Q: What does PBEsol give for the platinum copper oxide PtCuO2 [Pmna]?
A: The lattice constant a is 5.226 Å, the lattice parameter b is 4.224 Å, the cell parameter along the c axis is 4.237 Å, the ρ_calc is 10.32 g/cm³, the average distance from each atom to its closest neighbor is 1.973 Å and the shortest interatomic distance is 1.960 Å.

Task: estimate the PBEsol result for Ge3 Pb1 Si2 Sn6 [C2].
Answer: density of electronic states g(E) within roughly 0.4 eV on either side of the Fermi level 0.105 states/eV per atom

Q: What does SCAN give for a sheet of 3R-niobium(IV) sulfide (thickness of 3 layers)?
A: The density of electronic states g(E) within roughly 0.2 eV on either side of the Fermi level is 0.835 states/eV per atom.

Q: What does HSE03 give for the (110) surface of YScN2 [P4/mmm] (9.5 Å film)?
A: The E_vac − E_CBM is 2.68 eV.